We ran rSCAN on C$_{2}$SnTi$_{6}$Tl (space group Fm$\bar{3}$m) and found that its calculated band gap is 0.00 eV. When a neutral H interstitial in MgNiO3 (space group R-3) (40-atom cell) is calculated with HSE06, the calculated widest gap near the Fermi level is 2.530 eV, the calculated gap between filled and empty levels is 2.530 eV, the net spin moment of the cell is 1 μB and the largest spin moment on one atom is 0.881 μB. When a neutral Cu interstitial in Pb6STe5 (space group P-1) (24-atom cell, from the pure elements) is calculated with PBEsol, the defect formation energy is 0.98 eV. When Si substituting for C (site 3 of 3) in Ti8C4O3 (space group C2/m) (1 in 8) is calculated with PBEsol, the density of states within about 0.4 eV of the Fermi level is 0.443 states/eV per atom.